First-principles data

C at the coincidence interface between Mo(110) and bilayer graphene (one solute atom per 1.12 nm², matched at 16:22 surface cells, rotated by 6.2°, graphene strained by -0.1% and -2.6%) was studied in RPBE+D4 (remark: not checked against measurements; an idealized interface, with no sites tried inside the graphene; its dispersion energy is unsure; its electronic state is unsure), where its E_seg at the most stable segregation site, relative to an interstitial site in bulk Mo (negative if bound) equals -1.43 eV.